First-principles data

| crystal | symmetry | case | method | remark | specific surface energy [J/m²] |
|---|---|---|---|---|---|
| perovskite CMgNi₃ | - | (110)-oriented surface | r2SCAN | - | 2.08 |
| FeLiO₈Si₃ | P1̄, no. 2 | (100)-oriented surface | r²SCAN+U | perhaps lowered by a distortion | 1.10 |